compound; symmetry; functional; V/N [Å^3/atom]
InCu4Mg; F-43m; PET-OMat-S (machine-learned potential); 14.6